| formula | space group | functional | result |
|---|---|---|---|
| IrNpCu₂O₈ | Cmmm, orthorhombic | r2SCAN+U | energy above the ground-state hull 52 meV per atom; D_calc 8.00 g/cm^3; formation energy per atom including spin-orbit coupling -1.550 eV/atom |
| GaCuZrSc | F-43m, cubic | r2SCAN meta-GGA | plasma energy ħω_p 2.66 eV; rms Fermi velocity ⟨v_F²⟩^(1/2) 3.34 ×10⁵ m/s; product of resistivity and mean free path 25.5 ×10⁻¹⁶ Ω m²; spin polarization of the current -80 % |
| UIBr₂ | Cmcm, orthorhombic | r2SCAN+rVV10 | abs(CQ) for Br 63.0 MHz; position of the highest-frequency peak in the bromine NQR spectrum 33.1 MHz |
| BiSrO₃ | R3, rhombohedral | GW (G₀W₀@r2SCAN) | calculated smallest direct band-gap energy Eg,dir 3.41 eV; spectral weight of the quasiparticle peak at the VBM 0.75; Z(CBM) 0.77; calculated energy gap including spin-orbit interaction 3.34 eV; calculated minimum direct band gap with spin-orbit coupling 3.40 eV |
| C₁₆H₂₂N₂ | P-1, triclinic | r2SCAN+rVV10 shifted to the HSE06 gap | refractive index at 589 nm in a direction 43° from the b axis 1.60; principal refractive index at 589 nm (axis inclined 7° to c) 1.82; 589 nm refractive index along an indicatrix axis inclined at 32° to a 1.95 |
| Bi₂Mg₂Eu | P-3m1, trigonal | r2SCAN+rVV10 | abs(CQ) for Mg 0.234 MHz; position of the highest-frequency peak in the magnesium NQR spectrum 0.070 MHz; electric field gradient Vzz at Bi 2.78 ×10²¹ V/m²; ηQ(Bi) 0.00; abs(CQ) for Bi 28.4 MHz; position of the highest-frequency peak in the bismuth NQR spectrum 4.73 MHz |
| Na2CuAsS4 | I-4 | r2SCAN meta-GGA | band center ε_3p − E_VBM of occupied S states -3.05 eV |
| Mo₃Ti₂Si₃ | Ibam, orthorhombic | r2SCAN meta-GGA | reflectance (λ = 450 nm) 50 %; reflectance (λ = 550 nm) 54 %; reflectance (λ = 633 nm) 58 %; reflectance (λ = 650 nm) 59 % |